Simulation summary

At the hybrid DFT (HSE06) level, P_Si in 3C-SiC (in its lowest form at each charge) (remark: not checked against measurements) shows a relaxation volume in charge state +1 with the Fermi level at the valence band maximum of -2.7 Å^3, a relaxation volume (charge state +1, electron reservoir at the CBM) of -3.1 Å^3, a dΔE_f/dε for (001) in-plane biaxial strain (positive in tension), q = +1, εF = 0 at the VBM of 51 meV/% and a formation energy strain slope, uniaxial tension ∥ [110], q = +1, EF − E_VBM = 0 of 27 meV/%. At the DFT (r2SCAN) level, an O atom (bonded to 1 In and 2 Ga; 2.53 Å from the defect) at an O vacancy (charge +2; the missing O was bonded to 2 Ga and 1 Zn; nearest metals Ga at 2.5 Å, Ga at 2.9 Å, Zn at 3.0 Å, Ga at 3.6 Å and In at 3.8 Å) in amorphous InGaZnO4 with a low mass density of 4.75 g cm⁻³ (remark: such values missed their lab check; a learned potential made the glass) shows a ¹⁷O quadrupolar coupling constant C_Q of 5.54 MHz and an EFG tensor asymmetry of 0.56. According to r²SCAN-D4//PBE0-D3(BJ), the gas-phase reaction Mo(OEt)6 + H2O → Mo(OH)(OEt)5 + EtOH (remark: not checked against measurements; the barrier from the reactants' complex may be much higher) has a ΔH‡ (298 K), one step, relative to separated reactants of 49.1 kJ mol⁻¹. According to optB88-vdW//r²SCAN+rVV10, the reaction C2H5O* → C2H4O + H* at a full inhibitor layer of ethanol (bound by EtOH + OH* → C2H5O* + H2O; 3.4 per nm²) on OH-terminated a-MoO3 (4.1 OH/nm²) as a model for molybdenum native oxide (1.46 nm² cell) (remark: r2SCAN+rVV10 missed its lab check on layers' densities and losses; one patch of a glass that a learned potential made) has a reaction energy including product desorption of 1.59 eV. At the rev-vdW-DF2 level, W(C2H4)(ads) → W(ads) + C2H4(ads) on W(110) (remark: this method puts whole depositions too far uphill) shows a ΔEr (each adsorbed species calculated separately) of -0.11 eV. According to DFT (r2SCAN), germanium (space group Fd-3m) with a substitutional indium concentration of 1.4×10²¹ atoms/cm³ (3.12 at.%) (periodic array of neutral dopants, at the undoped r2SCAN lattice, no spin-orbit coupling, conduction band edge taken at L) (remark: not checked against measurements) has a v_doped/v_undoped (band velocity at the Fermi surface, supercell folding corrected) of 1, an unfolded spectral weight at the Fermi level of 79 %, an In-derived fraction of the band at the Fermi level EF of 7.5 % and a contribution of the replaced host atom to the band at the Fermi surface before doping of 3.1 %. According to DFT (PBEsol), Mg-Ti co-doped h-BN-like AlN (25% Mg, 25% Ti of cation sites), constrained to be planar (stress-free, one quasi-random Al24Mg12Ti12N48 cell) (remark: not checked against measurements) has an a of 3.413 Å and a cell parameter c of 4.201 Å. According to r²SCAN ΔSCF on r²SCAN+rVV10 geometries, a surface Ru atom (bonded to H, 6 Al and 4 Ru, and to Si of the adsorbate; 0.1 Å above the adsorbate-free surface's top heavy atom; one of 2 alike) beside reacted SiH3(NMe2) (split into C2H7NSi (on Al and Ru) and 2 × H (on Ru)) on clean (110) surface of RuAl (coverage 1.00 per nm²) (remark: its lab check passed, but had no case like this; other products may be lower) has a ΔBE(Ru 3d5/2) vs. the substrate peak of 0.28 eV, an initial-state contribution to the Ru 3d5/2 core-level shift relative to the substrate peak of 0.20 eV and a screening component of the substrate-referenced ruthenium 3d5/2 binding-energy shift of 0.08 eV. According to LAK on r²SCAN geometries, a Ga atom (bonded to 4 O; 2.80 Å from the defect) at an O vacancy holding two H (charge +2; as one H on metal and a hydroxyl; the missing O was bonded to 2 Ga and 1 Zn; nearest metals Ga at 1.8 Å, Ga at 1.9 Å, Zn at 2.1 Å, Ga at 2.5 Å and Ga at 3.7 Å) in amorphous In-Ga-Zn oxide (In:Ga:Zn = 2:1:1) (remark: such values missed their lab check; a learned potential made the glass) has a ⁷¹Ga quadrupole coupling C_Q (eQV_zz/h) of 21.2 MHz. According to ωB97M-V/SMD//B3LYP-D4, peracetic acid oxidation of the Ge–Ge bond of the Ge model cluster GeH(GeH3)2–GeH3 in water (3 further explicit waters, etchant at 1 mol/L, one-step oxidation) (remark: this method missed its lab check; the change with temperature is unreliable; B3LYP-D4 and ωB97M-V disagree, so the saddle may be misplaced; probably too high, as this functional overestimates saddles with a long O-O bond; ωB97M-V's barriers for Ge and SiGe are far above those from measured etch rates) has a Δ‡G at 80 °C (greatest increase from the reactants or any preceding local minimum) of 158.2 kJ mol⁻¹ and a log10 of the pseudo-first-order Eyring rate constant per bond in s⁻¹ at 80 °C and 1 mol/L etchant of -10.5. At the r²SCAN-D4//ωB97X-D3(BJ) level, dissociative electron capture by gaseous ZrHF3 to give ZrHF2 + F⁻ (remark: not checked against measurements) shows a thermochemical reaction threshold ΔE(0 K) of 3.55 eV. According to hybrid DFT (HSE06), V_O near the a-SiO2/a-InGaZnO4 interface, model 2 (3.4 Å into the amorphous InGaZnO4 from interface 2, at a site bonded to 1 Ga + 1 In + 1 Zn, Fermi level at the VBM of amorphous InGaZnO4, against O2 molecules) (remark: one site in one model; not checked against measurements) has a defect formation energy in charge state +1 of 1.96 eV and a defect formation energy in charge state 0 of 4.01 eV.